Computed values

2H-AlN, nitrogen-site boron, BTE-RTA, T = 300 K, n_def = 1 × 10^20 cm^-3, charge q = +4, B relaxed into a vacancy–B_i-like complex, phonon–electron scattering omitted by r2SCAN + T-matrix and Boltzmann transport (remark: this method missed its lab check on dopants that give free carriers; the defect's scattering is probably a little low) -> phonon frequency at 50% cumulative lattice thermal conductivity 2.5 THz, phonon mean free path ℓ at which the normalised accumulated κ is 50% 770 nm
diamond-cubic Ge in Fd3̄m, iron at an interstitial site, defect charge +1, spin moment 3 μ_B, concentration 1·10²⁰ cm⁻³, RTA solution at T = 300 K, neglecting scattering by free electrons and holes by r2SCAN + T-matrix and Boltzmann transport (remark: this method missed its lab check on dopants that give free carriers; leaves out scattering by the defect's spin or reorientation; rough, as its electronic state depends on the k-points; rough, as an atom is too loosely held to be harmonic) -> phonon frequency at 50% cumulative lattice thermal conductivity 1.6 THz, phonon mean free path ℓ at which the normalised accumulated κ is 50% 140 nm
beta-Si3N4 in P63/m, 300 K, relaxation-time approximation by r2SCAN + Boltzmann transport (3- and 4-phonon and isotope scattering) (remark: this method makes the pure crystal's conductivity far too high) -> phonon frequency at 10% cumulative lattice thermal conductivity 1.8 THz, phonon frequency at 50% cumulative lattice thermal conductivity 5.0 THz, phonon frequency at 90% cumulative lattice thermal conductivity 11 THz
zinc-blende AlAs in F-43m, interstitial Mg, charge +2, no free-carrier scattering, 1e20 defects/cm³, 300 K, relaxation-time approximation by HSE06 (partly with r2SCAN force constants) + T-matrix and Boltzmann transport (remark: the same calculation in r2SCAN missed its lab check on dopants that give free carriers; the defect's scattering is probably a little low) -> phonon frequency at 50% cumulative lattice thermal conductivity 1.8 THz, phonon mean free path ℓ at which the normalised accumulated κ is 50% 500 nm
cubic C in Fd3̄m, substitutional fluorine, uncharged, spin moment 1 μ_B per defect, 1e20 defects per cm³, 300 K, single-mode relaxation time approximation by PBEsol (partly with r2SCAN force constants) + T-matrix and Boltzmann transport (remark: the same calculation in r2SCAN missed its lab check; leaves out scattering by the defect's spin or reorientation; from a small supercell, whose images affect the defect strongly) -> phonon frequency at 50% cumulative lattice thermal conductivity 5.2 THz, phonon mean free path ℓ at which the normalised accumulated κ is 50% 1700 nm
wurtzite BeO in P6₃mc, beryllium-site boron, defect charge +1, conc. 1E20 cm-3, temp. 300 K, relaxation-time approx., w/o free-carrier scattering by r2SCAN + T-matrix and Boltzmann transport (remark: this method missed its lab check on dopants that give free carriers; the defect's scattering is probably a little low) -> phonon frequency at 50% cumulative lattice thermal conductivity 8.8 THz, phonon mean free path ℓ at which the normalised accumulated κ is 50% 70 nm
diamond cubic Si in Fd-3m, F on Si's site, neutral, 1 unpaired electron, F relaxed off the site, like an interstitial beside a vacancy, 1e20 defects/cm³, 300 K, relaxation-time approximation by PBEsol (partly with r2SCAN force constants) + T-matrix and Boltzmann transport (remark: the same calculation in r2SCAN missed its lab check; leaves out scattering by the defect's spin or reorientation; rough, as its spin state depends on the k-points; rough, as an atom is too loosely held to be harmonic) -> phonon frequency at 50% cumulative lattice thermal conductivity 1.0 THz, phonon mean free path ℓ at which the normalised accumulated κ is 50% 740 nm
zinc-blende GeSi, silicon-site gold, single-mode RTA at T = 300 K, ordered approximant, net defect charge -1 e, 1×10²⁶ defects/m³, e-ph scattering omitted by HSE06 (partly with r2SCAN force constants) + T-matrix and Boltzmann transport (remark: the same calculation in r2SCAN missed its lab check on dopants that give free carriers; rough, as its electronic state depends on the k-points; the real, disordered material conducts heat much less well; the force constants are rough) -> phonon frequency at 50% cumulative lattice thermal conductivity 2.1 THz, phonon mean free path ℓ at which the normalised accumulated κ is 50% 77 nm
baddeleyite-type HfO₂, oxygen-site phosphorus, P relaxed away from the three-coordinate oxygen site, resembling a vacancy–interstitial complex, +5 charge state, 1×10²⁰ defects per cm³, electron–phonon scattering not included, at 300 K in the relaxation time approximation by HSE06 (partly with r2SCAN force constants) + T-matrix and Boltzmann transport (remark: the same calculation in r2SCAN missed its lab check on dopants that give free carriers; the defect's scattering is probably a little low; the host's anharmonic force constants fit less well than usual) -> phonon frequency at 50% cumulative lattice thermal conductivity 1.9 THz, phonon mean free path ℓ at which the normalised accumulated κ is 50% 35 nm
zinc-blende InP in F4̄3m, indium-site sodium, defect charge -2, conc. 1E20 cm-3, temp. 300 K, relaxation-time approx., w/o free-carrier scattering by r2SCAN + T-matrix and Boltzmann transport (remark: this method missed its lab check on dopants that give free carriers; the defect's scattering is probably a little low) -> phonon frequency at 50% cumulative lattice thermal conductivity 0.89 THz, phonon mean free path ℓ at which the normalised accumulated κ is 50% 450 nm
beta-Ga₂O₃ in C2/m, gallium-site aluminum, tetrahedral Ga site, neutral, 1e20 defects/cm³, 300 K, relaxation-time approximation by PBEsol (partly with r2SCAN force constants) + T-matrix and Boltzmann transport (remark: the same calculation in r2SCAN missed its lab check) -> phonon frequency at 50% cumulative lattice thermal conductivity 2.2 THz, phonon mean free path ℓ at which the normalised accumulated κ is 50% 78 nm
4H-SiC in P6₃mc, phosphorus at an interstitial site, 4H polytype, +3 charge state, defect concentration 1×10²⁰ cm⁻³, free-carrier scattering neglected, RTA at 300 K by r2SCAN + T-matrix and Boltzmann transport (remark: this method missed its lab check on dopants that give free carriers; the defect's scattering is probably a little low) -> phonon frequency at 50% cumulative lattice thermal conductivity 3.4 THz, phonon mean free path ℓ at which the normalised accumulated κ is 50% 1300 nm
zinc-blende GaAs in F4̄3m, gallium-site phosphorus, BTE-RTA at 300 K, neutral defect density of 1e20 cm^-3 by r2SCAN + T-matrix and Boltzmann transport (remark: this method missed its lab check) -> phonon frequency at 50% cumulative lattice thermal conductivity 2.5 THz, phonon mean free path ℓ at which the normalised accumulated κ is 50% 56 nm
cubic BAs, carbon at an interstitial site, q = +1, 1 unpaired spin, defect density 1e20 cm⁻³, RTA at 300 K without phonon-carrier scattering by HSE06 (partly with r2SCAN force constants) + T-matrix and Boltzmann transport (remark: the same calculation in r2SCAN missed its lab check on dopants that give free carriers; leaves out scattering by the defect's spin or reorientation; from a small supercell, whose images affect the defect strongly) -> phonon frequency at 50% cumulative lattice thermal conductivity 4.0 THz, phonon mean free path ℓ at which the normalised accumulated κ is 50% 160 nm
bixbyite In₂O₃ in Ia3̄, indium-site palladium, In site with S₆ symmetry, charge state +1, free-carrier scattering neglected, defect concentration 1 × 10²⁰ cm⁻³, at 300 K, within the RTA by PBEsol (partly with r2SCAN force constants) + T-matrix and Boltzmann transport (remark: the same calculation in r2SCAN missed its lab check on dopants that give free carriers; the defect's scattering is probably a little low) -> phonon frequency at 50% cumulative lattice thermal conductivity 1.5 THz, phonon mean free path ℓ at which the normalised accumulated κ is 50% 120 nm
rhombohedral ZnInGaO₄ in R3m, indium-site beryllium, relaxation time approximation at 300 K, ordered supercell, defect charge -1, Be displaced from the lattice site after relaxation, defect density 1e20 cm^-3, excluding scattering by free carriers by HSE06 (partly with r2SCAN force constants) + T-matrix and Boltzmann transport (remark: the same calculation in r2SCAN missed its lab check on dopants that give free carriers; the defect's scattering is probably a little low; the real, disordered material conducts heat much less well) -> phonon frequency at 50% cumulative lattice thermal conductivity 1.5 THz, phonon mean free path ℓ at which the normalised accumulated κ is 50% 230 nm
B1 MgO, oxygen-site carbon, neutral defect with 2 unpaired electrons, concentration 1 × 10²⁰ cm⁻³, T = 300 K, RTA by PBEsol (partly with r2SCAN force constants) + T-matrix and Boltzmann transport (remark: the same calculation in r2SCAN missed its lab check; leaves out scattering by the defect's spin or reorientation; the change in the bonds probably reaches beyond the atoms calculated) -> phonon frequency at 50% cumulative lattice thermal conductivity 6.1 THz, phonon mean free path ℓ at which the normalised accumulated κ is 50% 30 nm
wurtzite GaN in P6₃mc, gallium-site manganese, defect charge -1, spin moment 5 μ_B, concentration 1·10²⁰ cm⁻³, RTA solution at T = 300 K, neglecting scattering by free electrons and holes by r2SCAN + T-matrix and Boltzmann transport (remark: this method missed its lab check on dopants that give free carriers; the defect's scattering is probably a little low; leaves out scattering by the defect's spin or reorientation) -> phonon frequency at 50% cumulative lattice thermal conductivity 2.6 THz, phonon mean free path ℓ at which the normalised accumulated κ is 50% 550 nm
α-Al2O3 in R-3c, C on Al's site, charge +1, C relaxed off the site, no free-carrier scattering, 1e20 defects/cm³, 300 K, relaxation-time approximation by PBEsol (partly with r2SCAN force constants) + T-matrix and Boltzmann transport (remark: the same calculation in r2SCAN missed its lab check on dopants that give free carriers; the defect's scattering is probably a little low) -> phonon frequency at 50% cumulative lattice thermal conductivity 3.8 THz, phonon mean free path ℓ at which the normalised accumulated κ is 50% 62 nm
3C-GaP, gallium-site carbon, q = -1, C relaxed off-site, no electron–phonon scattering, defect density 1e20 cm⁻³, T = 300 K, relaxation time approximation by PBEsol (partly with r2SCAN force constants) + T-matrix and Boltzmann transport (remark: the same calculation in r2SCAN missed its lab check on dopants that give free carriers; the defect's scattering is probably a little low; from a small supercell, whose images affect the defect strongly) -> phonon frequency at 50% cumulative lattice thermal conductivity 1.3 THz, phonon mean free path ℓ at which the normalised accumulated κ is 50% 610 nm
cassiterite (SnO₂), tin-site silicon, BTE-RTA at 300 K, neutral defect density of 1e20 cm^-3 by PBEsol (partly with r2SCAN force constants) + T-matrix and Boltzmann transport (remark: the same calculation in r2SCAN missed its lab check) -> phonon frequency at 50% cumulative lattice thermal conductivity 2.6 THz, phonon mean free path ℓ at which the normalised accumulated κ is 50% 67 nm
c-BP, phosphorus-site sulfur, defect charge +1, conc. 1E20 cm-3, temp. 300 K, relaxation-time approx., w/o free-carrier scattering by r2SCAN + T-matrix and Boltzmann transport (remark: this method missed its lab check on dopants that give free carriers) -> phonon frequency at 50% cumulative lattice thermal conductivity 5.4 THz, phonon mean free path ℓ at which the normalised accumulated κ is 50% 610 nm
BN in F-43m, Ru on B's site, charge +1, no free-carrier scattering, 1e20 defects/cm³, 300 K, relaxation-time approximation by r2SCAN + T-matrix and Boltzmann transport (remark: this method missed its lab check on dopants that give free carriers; the defect's scattering is probably a little low) -> phonon frequency at 50% cumulative lattice thermal conductivity 12 THz, phonon mean free path ℓ at which the normalised accumulated κ is 50% 100 nm
cubic AlSb in F4̄3m, aluminum-site zinc, defect charge -1, conc. 1E20 cm-3, temp. 300 K, relaxation-time approx., w/o free-carrier scattering by HSE06 (partly with r2SCAN force constants) + T-matrix and Boltzmann transport (remark: the same calculation in r2SCAN missed its lab check on dopants that give free carriers; the defect's scattering is probably a little low) -> phonon frequency at 50% cumulative lattice thermal conductivity 1.5 THz, phonon mean free path ℓ at which the normalised accumulated κ is 50% 300 nm